Calculated properties

CN3Zr4 [#12], neutral C_N center (site 2 of 2), 32-atom supercell by DFT (LDA) → density of states within about 0.4 eV of the Fermi energy 0.286 states/eV per atom
Co6Ga2HfNbTa2 [#156] by DFT (r2SCAN) (remark: doubtful: it includes the strain energy of another functional's geometry) → ΔE_mix vs. P-6m2 TaNbCo3Ga and P-6m2 TaHfCo3Ga 2.734 meV/atom
AlGa3N3P [#156] by DFT (PBEsol) → a-axis lattice constant 3.318 Å, cell parameter along the c axis 11.08 Å
HfSTe, vanadium-for-hafnium substitution in a sheet, with 14.3% vanadium and +2% equibiaxial strain in the sheet plane by DFT (LDA) (remark: doubtful: the moment doesn't fit the electron count, so bands are partly filled on this k-mesh) → computed max. energy gap near E_F 0.281 eV, computed E_gap (HOMO-LUMO) 0.000 eV